First-principles data

[r2SCAN+rVV10 on rescaled rev-vdW-DF2 geometries] single bromine solute atom on a substitutional site 3.6 Å below the (100) surface of copper (remark: the same calculation in rev-vdW-DF2 missed its lab check on pure metals): incorporation energy of Br in place of Cu (Br supplied by gaseous HBr minus ½ H2, displaced atom going to crystalline Cu) = 2.59 eV, energy change on moving the impurity to this site from an equivalent site 5.4 Å below the surface = 0.13 eV
[optB88-vdW//r2SCAN+rVV10] bare Co(0001), HfCl4 adsorbed on a full inhibitor layer of ethanol (bound by EtOH → C2H5O* + ½ H2; 5.4 per nm²), less one molecule per cell,, 1.47 nm² cell (remark: not checked against measurements; it binds more strongly between the inhibitors; the reference layer relaxed to a lower form): adsorption energy of the intact molecule, negative when bound = -0.45 eV
[r2SCAN ΔSCF on r2SCAN+rVV10 geometries] uncovered (0001) face of ruthenium, F atom (bonded to Si, and to Ru of the surface) of intact adsorbed SiMe3F, coverage 0.99 per nm² (remark: its lab check passed, but had no case like this; at best metastable, as a reacted form is lower): F 1s core-level binding energy relative to E_F (calibrated against one experimental peak) = 686.01 eV
[HSE06 (partly with r2SCAN force constants) + T-matrix and Boltzmann transport] indium mononitride (InN), Zn replacing In, charge -1, no free-carrier scattering, 1e20 defects/cm³, averaged over directions (remark: the same calculation in r2SCAN missed its lab check on dopants that give free carriers; the defect's scattering is probably a little low): κ_lat at 300 K with the defect modeled as a pure force-constant perturbation = 94.2 W/m·K